DFT results

InSc3 (No. 221) | r2SCAN | permittivity at 633 nm (ε1) -7.7 | permittivity at 633 nm (ε2) 15
Cu4PdSb (No. 216) | r2SCAN | permittivity at 633 nm (ε1) -15 | permittivity at 633 nm (ε2) 25
MgIn15Bi4 (P4/mmm) | r2SCAN+rVV10 | permittivity at 633 nm (ε1) -31 | permittivity at 633 nm (ε2) 24
Ta2TiP (No. 63) | r2SCAN | permittivity at 633 nm (ε1) 2.8 | permittivity at 633 nm (ε2) 23